Calculated properties

crystal; symmetry; method; bulk elastic modulus [GPa]
GaLiSTe; Cc, No. 9; hybrid DFT (HSE06); 37